| Formula | Case | Method | Remark | ΔΦ (vacuum level shift, no band bending) [eV] |
|---|---|---|---|---|
| bare wurtzite ZnO(10-10) | ordered monolayer of the thiol C12H26S (R-SH → RS* + H*, R = dodecyl, H* on a surface anion), grafting density 2.98 molecules/nm², 1 per simulation cell | optB88-vdW on rev-vdW-DF2 geometries | this kind of calculation missed its lab check; such changes were mostly too negative | -1.18 |